First-principles data

formula; system; theory; remark; ΔE vs. polar Pca21 film [meV per formula unit]
antipolar orthorhombic (Pbca) HfO2 with La on 12.5% of the cation sites and compensating vacancies on 3.12% of the O sites; clamped to the polar phase's (111) plane at 0% biaxial strain, in its own lowest orientation, one quasi-random Hf28La4O62 cell; HSE06 on r²SCAN+rVV10 geometries; not checked against measurements; 1.6